compound; system; method; remark; result
aluminum nitride; lithium–calcium defect pair (Li_Al–Ca_Al), lowest-energy structure taken separately for each charge; HSE06 hybrid DFT; "the pair may not be bound; its two charges lie on unlike sites or axes; not checked against measurements"; "transition level ε(-2/-3) measured from the VBM 2.62 eV; d(E_T − E_V)/dp, -2/-3 level 6 meV/GPa; pressure coefficient of E_C − ε(-2/-3) 38 meV/GPa"
hydroxylated monoclinic ZrO2(-111), with 4.5 bridging OH per nm²; ordered monolayer of the silanetriol C4H12O3Si (O-H* + R-Si(OH)3 → O-Si(OH)2R* + H2O, R = butyl), 2.25 molecules per nm², 1 per cell; rev-vdW-DF2; "not checked against measurements; the silanes aren't cross-linked; protons moved, so the layer isn't quite the equation's product; includes a rearrangement of the surface"; "grafting energy per molecule from the vapour onto the ungrafted surface (favourable when negative) -1.75 eV; SAM formation energy per area vs the unfunctionalized surface and gas-phase precursor (favorable when negative) -3.9 eV/nm²"
reaction CH3CH2I* → C2H5* + I* on Ru(0001) precovered with 2.9 TMM per nm²; 1.02 nm² cell, tmm: trimethylenemethane; harmonic transition-state theory on rev-vdW-DF2; this method missed its lab check on clean surfaces' barriers; "log10 k_f(200 °C) in s⁻¹ 2.9; log10 k_f(300 °C) in s⁻¹ 4.4; log10 k_f(400 °C) in s⁻¹ 5.5; log10 of the reverse rate coefficient in s⁻¹ per surface site at 300 °C, for unit coverages of the reacting species -7.6; log10 of the reactive sticking coefficient at 300 °C, neglecting site blocking by the layer -9.1"
shorted FeCAP made of (001)-oriented Pca21 Hf0.5Zr0.5O2 and Mo(110) electrodes; 8 cation planes thick, ordered alloy, bcc Mo strained to fit the film, single domain, polarization counted from cubic fluorite, with Sn in place of all the outermost cations at its top interface, polarized away from the top interface; RPBE on r2SCAN+rVV10 geometries; "not checked against measurements; an interface reacted"; E_z in the film (+z along the out-of-plane polarization) -4.8 MV/cm